Computed values

Compound & Method & Remark & Adsorption energy from the free atom (negative if bound) [eV] \\
\hline
isolated Co_ad on Rh(111) (biaxial tension, ε = 1.5%) & RPBE & the same calculation in r2SCAN+rVV10 missed its lab check on metal adatoms & -3.259 \\
single Co adatom on Cu(100) with both in-plane lattice constants reduced by 3% & r²SCAN+rVV10 & this method missed its lab check on metal adatoms & -3.411 \\